formula & system & functional & remark & result \\
\hline
MoCl$_{4}$(a) + Si(a) → MoCl$_{3}$(a) + SiCl(a) on Mo$_{3}$Si(110) (Si-terminated) & - & harmonic transition-state theory on rev-vdW-DF2 & this method missed its lab check on barriers & log10(k$_{f}$/s⁻¹) at 200 °C, per site at unit coverages 7.0; log10(k$_{f}$/s⁻¹) at 300 °C, per site at unit coverages 8.1; log10(k$_{f}$/s⁻¹) at 400 °C, per site at unit coverages 8.8; lg(k$_{rev}$/s⁻¹) at 300 °C, site-normalised, unit coverages 4.6 \\
the reaction NH3* + O* → NH2* + OH* on Co(0001) & - & harmonic transition-state theory on rev-vdW-DF2 & this method missed its lab check on barriers; a lower minimum lies just before the saddle & log10(k$_{f}$/s⁻¹) at 200 °C, per site at unit coverages 4.0; log10(k$_{f}$/s⁻¹) at 300 °C, per site at unit coverages 5.5; log10(k$_{f}$/s⁻¹) at 400 °C, per site at unit coverages 6.6 \\
reaction Rh(cod)(Cp)* + H* → Rh(cod)* + CpH* on Rh(111) precovered with 5.1 H per nm² & 1.57 nm² cell, cod: 1,5-cyclooctadiene & harmonic transition-state theory on RPBE//rev-vdW-DF2 & the path may rise further; a lower path may have been missed; only an estimate, as no saddle converged; may be too fast, as any rise to the separated fragments isn't counted & log10(k$_{f}$/s⁻¹) at 200 °C, per site at unit coverages 6.0; log10(k$_{f}$/s⁻¹) at 300 °C, per site at unit coverages 7.2; log10(k$_{f}$/s⁻¹) at 400 °C, per site at unit coverages 8.1 \\
elementary step cyclo[CH$_{2}$CH$_{2}$CH$_{2}$CH$_{2}$CH]* → cyclo[CH$_{2}$CH$_{2}$CH$_{2}$CHCH]* + H* on the Mo(111) surface & - & harmonic transition-state theory on rev-vdW-DF2 & this method missed its lab check on barriers & log10 k$_{fwd}$ (s⁻¹) at 200 °C 11.1; log10 k$_{fwd}$ (s⁻¹) at 300 °C 11.5; log10 k$_{fwd}$ (s⁻¹) at 400 °C 11.7; lg(k$_{rev}$/s⁻¹) at 300 °C, site-normalised, unit coverages 5.6 \\
the reaction TiCl* + H* → Ti* + HCl* on Al-terminated Al3Ti(110) & - & harmonic transition-state theory on RPBE//rev-vdW-DF2 & a lower minimum lies just before the saddle & log10(k$_{f}$/s⁻¹) at 200 °C, per site at unit coverages -9.2; log10(k$_{f}$/s⁻¹) at 300 °C, per site at unit coverages -5.2; log10(k$_{f}$/s⁻¹) at 400 °C, per site at unit coverages -2.4 \\
the reaction Al(CH3)ClI* → AlClI* + CH3* on Al-terminated γ-TiAl(110) & - & harmonic transition-state theory on r²SCAN+rVV10//rev-vdW-DF2 & the same calculation in rev-vdW-DF2 missed its lab check on barriers; the slab's lower magnetic state isn't used & log10 k$_{fwd}$ (s⁻¹) at 200 °C 8.9; log10 k$_{fwd}$ (s⁻¹) at 300 °C 9.5; log10 k$_{fwd}$ (s⁻¹) at 400 °C 9.9; lg(k$_{rev}$/s⁻¹) at 300 °C, site-normalised, unit coverages 11.3; log10 of the reactive sticking coefficient at 300 °C 0.0 \\
the reaction CH2CCHCC* → CHCCHCC* + H* on Al/Rh-terminated RhAl(110) & - & harmonic transition-state theory on optB88-vdW//rev-vdW-DF2 & the same calculation in rev-vdW-DF2 missed its lab check on barriers & log10 k$_{fwd}$ (s⁻¹) at 200 °C 6.7; log10 k$_{fwd}$ (s⁻¹) at 300 °C 8.0; log10 k$_{fwd}$ (s⁻¹) at 400 °C 8.8; lg(k$_{rev}$/s⁻¹) at 300 °C, site-normalised, unit coverages 7.1 \\
elementary step SiF$_{2}$CH$_{3}$* + * → CH$_{3}$* + SiF$_{2}$* on tetragonal WSi$_{2}$(112) with Si termination & - & harmonic transition-state theory on r²SCAN+rVV10//rev-vdW-DF2 & the same calculation in rev-vdW-DF2 missed its lab check on barriers; only an estimate, as no saddle converged & log10 k$_{fwd}$ (s⁻¹) at 200 °C 2.7; log10 k$_{fwd}$ (s⁻¹) at 300 °C 4.3; log10 k$_{fwd}$ (s⁻¹) at 400 °C 5.4; lg(k$_{rev}$/s⁻¹) at 300 °C, site-normalised, unit coverages 2.3 \\
CH$_{3}$CH* → CH$_{2}$CH* + H* on the Mo/Si-terminated (110) surface of tetragonal MoSi$_{2}$ & - & harmonic transition-state theory on optB88-vdW//rev-vdW-DF2 & the same calculation in rev-vdW-DF2 missed its lab check on barriers & log10 k$_{fwd}$ (s⁻¹) at 200 °C 6.9; log10 k$_{fwd}$ (s⁻¹) at 300 °C 7.9; log10 k$_{fwd}$ (s⁻¹) at 400 °C 8.6; lg(k$_{rev}$/s⁻¹) at 300 °C, site-normalised, unit coverages 8.2 \\
formation of 2 CCC* from open-chain C6* on RuAl(100) with Al termination & chain-C6: a chain of bare carbon atoms & harmonic transition-state theory on RPBE//rev-vdW-DF2 & - & log10 k$_{fwd}$ (s⁻¹) at 200 °C -11.4; log10 k$_{fwd}$ (s⁻¹) at 300 °C -7.4; log10 k$_{fwd}$ (s⁻¹) at 400 °C -4.5; lg(k$_{rev}$/s⁻¹) at 300 °C, site-normalised, unit coverages 5.8 \\
reaction Si2H6* → 2 SiH3* on Ni-terminated δ-Ni2Si(100) (axes b < a < c) & - & harmonic transition-state theory on rev-vdW-DF2 & this method missed its lab check on barriers; an earlier saddle may be higher; it probably has a faster way to split & log10 k$_{fwd}$ (s⁻¹) at 200 °C 4.6; log10 k$_{fwd}$ (s⁻¹) at 300 °C 6.2; log10 k$_{fwd}$ (s⁻¹) at 400 °C 7.4; lg(k$_{rev}$/s⁻¹) at 300 °C, site-normalised, unit coverages -0.5; log10 of the reactive sticking coefficient at 300 °C 0.0 \\
SiBr$_{2}$Cl$_{2}$* dissociation to SiBr$_{2}$Cl* + Cl* over Si-terminated TiSi(210) (lattice constants b < c < a) & - & harmonic transition-state theory on optB88-vdW//rev-vdW-DF2 & the same calculation in rev-vdW-DF2 missed its lab check on barriers; only an estimate, as no saddle converged & log10 k$_{fwd}$ (s⁻¹) at 200 °C 9.1; log10 k$_{fwd}$ (s⁻¹) at 300 °C 9.6; log10 k$_{fwd}$ (s⁻¹) at 400 °C 10.0; lg(k$_{rev}$/s⁻¹) at 300 °C, site-normalised, unit coverages -7.3; log10 of the reactive sticking coefficient at 300 °C -0.7 \\